Computed values

HSE predicts that the gallium–titanium complex (Ga_Mg–Ti_Mg) in periclase (MgO) (charge 0, spin 1/2, about C2v symmetry, nucleus: Ti with 6 O at 2.05 to 2.34 Å, part of the defect and with the most spin) (remark: transition-metal guests' couplings missed their lab check; this charge is never the stable one; much of the isotropic part may be the PAW potential's error; the orbital term is left out, and may be large) has a principal ⁴⁷Ti hyperfine value (smallest in size) of 17.1 MHz, a principal ⁴⁷Ti hyperfine value (middle in size) of 23.1 MHz, a principal ⁴⁷Ti hyperfine value (largest in size) of 66.0 MHz and a core-polarization part of the isotropic ⁴⁷Ti hyperfine coupling of 62.2 MHz.